First-principles data

According to PBE+D3(BJ), orthorhombic W₃MoSe₄Te₄ [Pmm2, #25] ((010) in-plane biaxial strain of -1.5%) has a longest Mo bond length in the first coordination shell of 2.702 Å and an ε⊥ (normal to the (010) plane) of 0.761 %.
At the rev-vdW-DF2 level, monoclinic WMo₃O₁₂ [Pm, #6] ((001) in-plane biaxial strain of +2%) shows a longest Mo bond length in the first coordination shell of 2.211 Å and an ε⊥ (normal to the (001) plane) of -2.864 %.
At the DFT-PBE level, orthorhombic TaMo₅ [Cmmm, #65] ((001) in-plane biaxial strain of +1%) shows a longest Mo bond length in the first coordination shell of 3.243 Å and an ε⊥ (normal to the (001) plane) of -0.655 %.
At the DFT-PBE level, orthorhombic WMo [Cmmm, #65] ((001) in-plane biaxial strain of -1.2%) shows a longest Mo bond length in the first coordination shell of 2.753 Å and an ε⊥ (normal to the (001) plane) of 1.080 %.
At the DFT-r2SCAN level, orthorhombic Mo₂P₃F₃ [Cmmm, #65] (at 6 GPa) shows a longest Mo bond length in the first coordination shell of 2.308 Å and a dilatation ΔV/V of -5.040 %.
At the DFT-PBEsol level, monoclinic HfMoO₅ [C2/m, #12] ([100] axis strained uniaxially by -2.4%) shows a longest Mo bond length in the first coordination shell of 2.017 Å and an avg. transverse strain εT of 1.747 %.
At the rVV10 level, monoclinic ZrMo₃Te₈ [Pm, #6] ([001] axis strained uniaxially by +1.2%) shows a longest Mo bond length in the first coordination shell of 3.109 Å and an avg. transverse strain εT of -0.273 %.
According to DFT-PBE, orthorhombic Zr₂Mo₂InTe₈ [Imm2, #44] ((001) in-plane biaxial strain of -0.5%) has a longest Mo bond length in the first coordination shell of 3.288 Å and an ε⊥ (normal to the (001) plane) of 0.435 %.
According to PBE+D3(BJ), WMo2S4Se2 [Cm] (-0.75% uniaxial strain along [010]) has a longest Mo bond length in the first coordination shell of 2.539 Å and an avg. transverse strain εT of 0.162 %.
At the DFT-PBEsol level, ZrMoN2 [C2/m] (-0.8% biaxial strain in the (001) plane) shows a longest Mo bond length in the first coordination shell of 2.333 Å and an ε⊥ (normal to the (001) plane) of 0.539 %.
At the PBE+D3(BJ) level, orthorhombic TaMo₃S₈ [Imm2, #44] ([010] axis strained uniaxially by +0.5%) shows a longest Mo bond length in the first coordination shell of 2.411 Å and an avg. transverse strain εT of -0.018 %.
According to DFT-PBE, orthorhombic WMoO₆ [Amm2, #38] ([010] axis strained uniaxially by -1.5%) has a longest Mo bond length in the first coordination shell of 1.901 Å and an avg. transverse strain εT of 0.436 %.
According to DFT-PBEsol, monoclinic Ta₂NbMoC₄ [C2/m, #12] ((100) in-plane biaxial strain of -0.75%) has a longest Mo bond length in the first coordination shell of 2.213 Å and an ε⊥ (normal to the (100) plane) of 0.609 %.
According to PBE+D3(BJ), orthorhombic TaMoSe₄ [Pmmn, #59] ((010) in-plane biaxial strain of -1.5%) has a longest Mo bond length in the first coordination shell of 2.544 Å and an ε⊥ (normal to the (010) plane) of 0.729 %.
At the DFT-PBE level, orthorhombic TaWMo [Fmm2, #42] ([100] axis strained uniaxially by +3%) shows a longest Mo bond length in the first coordination shell of 2.812 Å and an avg. transverse strain εT of -0.843 %.
At the PBE+D3(BJ) level, orthorhombic TaW₂MoSe₈ [Pmm2, #25] ((010) in-plane biaxial strain of +2%) shows a longest Mo bond length in the first coordination shell of 2.557 Å and an ε⊥ (normal to the (010) plane) of -0.678 %.
At the DFT-r2SCAN level, orthorhombic TaWMo₂P₄ [Pmm2, #25] ((001) in-plane biaxial strain of -1.6%) shows a longest Mo bond length in the first coordination shell of 2.470 Å and an ε⊥ (normal to the (001) plane) of 1.336 %.
According to rev-vdW-DF2, monoclinic WMo₃S₃Te₅ [Pm, #6] ((001) in-plane biaxial strain of -1.6%) has a longest Mo bond length in the first coordination shell of 2.740 Å and an ε⊥ (normal to the (001) plane) of 0.857 %.
According to rev-vdW-DF2, monoclinic Mo₄Se₃Te₅ [Pm, #6] ((001) in-plane biaxial strain of -3%) has a longest Mo bond length in the first coordination shell of 2.716 Å and an ε⊥ (normal to the (001) plane) of 1.605 %.
At the DFT-r2SCAN level, NbMoN2 [Imm2] shows a longest Mo bond length in the first coordination shell of 2.211 Å.
At the DFT-PBEsol level, orthorhombic Ti₂TaMo₃ [Cmmm, #65] ((001) in-plane biaxial strain of +1%) shows a longest Mo bond length in the first coordination shell of 3.208 Å and an ε⊥ (normal to the (001) plane) of -1.115 %.
According to PBE+D3(BJ), monoclinic W₂Mo₂S₅Se₃ [Pm, #6] ([100] axis strained uniaxially by -1.2%) has a longest Mo bond length in the first coordination shell of 2.527 Å and an avg. transverse strain εT of 0.217 %.
According to DFT-PBE, orthorhombic WMoN₂ [Pmm2, #25] ((010) in-plane biaxial strain of +2%) has a longest Mo bond length in the first coordination shell of 2.256 Å and an ε⊥ (normal to the (010) plane) of -1.260 %.
According to rev-vdW-DF2, orthorhombic WMo₃Te₈ [Pmm2, #25] ((010) in-plane biaxial strain of +1.6%) has a longest Mo bond length in the first coordination shell of 2.745 Å and an ε⊥ (normal to the (010) plane) of -0.824 %.
According to PBE+D3(BJ), monoclinic Mo₂ReS₆ [Cm, #8] ((001) in-plane biaxial strain of -4.5%) has a longest Mo bond length in the first coordination shell of 2.392 Å and an ε⊥ (normal to the (001) plane) of 3.025 %.
At the DFT-r2SCAN level, monoclinic Hf₂TiMoSi₄ [Pm, #6] ((001) in-plane biaxial strain of +1%) shows a longest Mo bond length in the first coordination shell of 2.746 Å and an ε⊥ (normal to the (001) plane) of -0.953 %.
According to DFT-PBEsol, orthorhombic ZrMoO₆ [Pmm2, #25] ((100) in-plane biaxial strain of -2%) has a longest Mo bond length in the first coordination shell of 1.948 Å and an ε⊥ (normal to the (100) plane) of 0.330 %.
According to DFT-PBEsol, TiMoSi4 [Amm2] (-1.2% biaxial strain in the (100) plane) has a longest Mo bond length in the first coordination shell of 2.843 Å and an ε⊥ (normal to the (100) plane) of 1.708 %.
At the DFT-PBE level, WMo2 [Fmmm] shows a longest Mo bond length in the first coordination shell of 2.750 Å.
According to DFT-PBEsol, monoclinic NbWMo₂ [Pm, #6] ((001) in-plane biaxial strain of -2%) has a longest Mo bond length in the first coordination shell of 2.815 Å and an ε⊥ (normal to the (001) plane) of 2.135 %.
At the DFT-r2SCAN level, monoclinic Ti₅MoN₆ [C2/m, #12] ([001] axis strained uniaxially by -1.2%) shows a longest Mo bond length in the first coordination shell of 2.182 Å and an avg. transverse strain εT of 0.330 %.
At the DFT-PBEsol level, monoclinic TiMoSi₂ [P2₁/m, #11] ([001] axis strained uniaxially by -2.4%) shows a longest Mo bond length in the first coordination shell of 2.594 Å and an avg. transverse strain εT of 0.733 %.